DFT results

- ZnFe6Si (space group P4/mmm): DFT (r2SCAN) (remark: doubtful: it relaxed to a cell whose proportions differ from the given one's by over 8%) frequency of the lowest Γ-point optical mode (negative values denote imaginary frequencies) 157.8 cm-1
- TaNiRhZn (space group I-4m2), on the lattice of TaIrRhZn: DFT (LDA) net spin moment 0.00 μB per atom
- CeRb2CsCl6 (space group R3): MGGAC calculated electronic band gap 1.84 eV
- CsHS (space group P21/m): DFT (r2SCAN) ΔHf -0.94 eV atom⁻¹ [expt.: CsHS (Pm-3m): formation enthalpy = -263.2 kJ/mol]